compound, symmetry, observed, functional, remark, formation energy per atom [eV per atom]
CaTiCl5, No. 15, -, MACE-MPA-0 (machine-learned potential), -, -2.00
Ti3Pd4, No. 139, -, PET-OMat-S (machine-learned potential), -, -0.57
LaRuIrAsP, No. 20, -, MS0, doubtful: it includes the strain energy of another functional's geometry, -0.88
Lu2Bi4O9, C2/m, -, DFT-PBEsol, -, -2.00
Cu5In2, Cccm, -, r²SCAN+rVV10, -, -0.02
SeO2, No. 225, SeO2 (P42/mbc): formation enthalpy -236.1 kJ/mol (298 K), MACE-MPA-0+D3(BJ) (machine-learned potential), -, -0.22
InGaS2Se, No. 8, -, MS2, doubtful: it includes the strain energy of another functional's geometry, -0.62
LaRuAuGa2, No. 129, -, r²SCAN+rVV10, -, -0.57
Sr2ZrPtO6, I4/m, -, DFT-PBEsol, -, -2.54
TiTaW4, No. 216, -, WC, doubtful: it includes the strain energy of another functional's geometry, 0.06
Mo4N3, I4/mmm, -, SevenNet-0 (machine-learned potential), -, -0.35
K2SnAs2, No. 72, -, PBEsol+D3, doubtful: it includes the strain energy of another functional's geometry, -0.39